CaCuTeF in P4/nmm by r2SCAN meta-GGA => average vibrational frequency of the calcium atoms 172 1/cm, average vibrational frequency of the copper atoms 93 1/cm, average vibrational frequency of the tellurium atoms 110 1/cm, average vibrational frequency of the fluorine atoms 244 1/cm
Zn$_{2}$Si$_{2}$SbAs$_{3}$ in C2 by r2SCAN meta-GGA => average vibrational frequency of the zinc atoms 149 1/cm, average vibrational frequency of the silicon atoms 330 1/cm, average vibrational frequency of the antimony atoms 135 1/cm, average vibrational frequency of the arsenic atoms 178 1/cm
Zn$_{2}$MgF$_{6}$ in P$\bar{3}$1m by r2SCAN meta-GGA => average vibrational frequency of the magnesium atoms 322 1/cm, average vibrational frequency of the zinc atoms 191 1/cm, average vibrational frequency of the fluorine atoms 300 1/cm
BaGa2SiS6 in P1 by r2SCAN meta-GGA => average vibrational frequency of the barium atoms 56 1/cm, average vibrational frequency of the gallium atoms 185 1/cm, average vibrational frequency of the silicon atoms 399 1/cm, average vibrational frequency of the sulfur atoms 253 1/cm